In$_{4}$Se$_{3}$S [R3m, #160] / G₀W₀@r²SCAN (with r²SCAN's spin-orbit coupling added) / computed smallest direct gap from G0W0 with spin-orbit coupling 1.50 eV / computed energy difference between the lowest direct and fundamental quasiparticle gaps (G₀W₀ including spin–orbit coupling) 0.00 eV
strontium lanthanum oxide Sr$_{2}$La$_{2}$O$_{5}$ [C2/c, #15], temperature: 300 / derived from AMSET without the carriers' screening of phonons (r²SCAN's bands fitted to HSE06's, with spin-orbit coupling), and from the phonons' Boltzmann equation (r²SCAN) / maximum n-type thermoelectric figure of merit at 600 K (κ$_{L}$ scaled from 300 K) 0.052
La3CSb [Cmcm], (112) surface / r²SCAN / surface energy σ 0.67 J m-2
Li2Ba6Zn [Fmmm] / LDA / net magnetization 0.00 μ_B/atom